Calculated properties

| Crystal | System | Functional | Remark | Dissociation energy at 0 K [eV] |
|---|---|---|---|---|
| the gas-phase dissociation BH(AsH3)⁻ (rearranged) → B(AsH3)⁻ (as loosely held pieces) + H | - | ωB97M-V//ωB97X-D3(BJ) | not checked against measurements | 6.54 |
| GaOBr⁻(g) → GaBr(g) + O⁻(g) | - | ωB97M-V//ωB97X-D3(BJ) | not checked against measurements; unsure, as CCSD(T) disagrees | 3.35 |
| the gas-phase dissociation PH⁺ → P⁺ + H | - | ωB97M-V//ωB97X-D3(BJ) | not checked against measurements | 3.39 |
| the gas-phase dissociation ZnEt(vinyl)⁻ → ZnEt⁻ + C2H3 | - | ωB97M-V//ωB97X-D3(BJ) | not checked against measurements; the ion is at best metastable | 2.22 |
| TaF5(AsH3)⁻(g) → TaF4(AsH3)(g) + F⁻(g) | - | ωB97M-V//ωB97X-D3(BJ) | not checked against measurements | 3.70 |
| gas-phase dissociation SiCl2(OEt)⁻ → SiCl2⁻ + OEt | - | ωB97M-V//ωB97X-D3(BJ) | not checked against measurements; a structure keeps a stray imaginary mode | 4.43 |
| the gas-phase dissociation BF⁺ → B + F⁺ | - | ωB97M-V//ωB97X-D3(BJ) | not checked against measurements | 14.23 |
| the gas-phase dissociation RuFCl3⁻ → RuFCl2 + Cl⁻ | - | ωB97M-V//ωB97X-D3(BJ) | not checked against measurements | 3.09 |
| gas-phase dissociation SiMe(NMe2)3⁺ → Si(NMe2)3⁺ + CH3 | - | ωB97M-V//ωB97X-D3(BJ) | not checked against measurements | 1.53 |
| the gas-phase dissociation SnF(OH)⁻ → SnF⁻ + OH | - | ωB97M-V//ωB97X-D3(BJ) | not checked against measurements | 3.81 |
| dissociation of IrCl2(OH)⁺ into IrCl2⁺ and OH in the gas phase | - | ωB97M-V//ωB97X-D3(BJ) | not checked against measurements | 3.31 |
| the gas-phase dissociation RhMeF⁻ → RhF + CH3⁻ | - | ωB97M-V//ωB97X-D3(BJ) | not checked against measurements | 4.06 |
| AgCl + C2H4⁺ product channel in the gas-phase dissociation of AgCl(C2H4)⁺ | - | ωB97M-V//ωB97X-D3(BJ) | not checked against measurements | 1.88 |
| the gas-phase dissociation CHF3⁺ → CHF2 + F⁺ | - | ωB97M-V//ωB97X-D3(BJ) | not checked against measurements | 9.42 |
| gas-phase dissociation SiF2(OEt)⁻ → SiF2 + OEt⁻ | - | ωB97M-V//ωB97X-D3(BJ) | not checked against measurements | 3.23 |
| gas-phase dissociation SiMe2(nBu)⁺ → SiMe2⁺ + nBu | - | ωB97M-V//ωB97X-D3(BJ) | not checked against measurements | 4.57 |
| SiHI + H⁺ dissociation channel of isolated SiH2I⁺ | - | ωB97M-V//ωB97X-D3(BJ) | not checked against measurements | 8.28 |
| gas-phase reaction ZrBr3⁻ → ZrBr2⁻ + Br | - | ωB97M-V//ωB97X-D3(BJ) | not checked against measurements; a ground state's spin is unsure | 4.39 |
| gas-phase dissociation PhEt⁺ → CH2Ph + CH3⁺ | parent molecule: ethylbenzene | ωB97M-V//ωB97X-D3(BJ) | not checked against measurements | 4.49 |
| the gas-phase dissociation Ni(EtCp)H⁺ → Ni(EtCp) + H⁺ | - | ωB97M-V//ωB97X-D3(BJ) | not checked against measurements | 8.69 |
| gas-phase dissociation 1-C4F8⁺ → CF3CFCFCF2⁺ + F | parent molecule: octafluoro-1-butene | ωB97M-V//ωB97X-D3(BJ) | not checked against measurements | 2.66 |
| gas-phase dissociation IrH(chd)⁻ → Ir(chd) + H⁻ | chd: 1,3-cyclohexadiene | ωB97M-V//ωB97X-D3(BJ) | not checked against measurements | 3.66 |
| the gas-phase dissociation MgI(NH2)⁺ → MgI + NH2⁺ | - | ωB97M-V//ωB97X-D3(BJ) | not checked against measurements | 5.86 |
| Si(SiH3) + Cl⁺ dissociation channel of isolated Si(SiH3)Cl⁺ | - | ωB97M-V//ωB97X-D3(BJ) | not checked against measurements | 9.26 |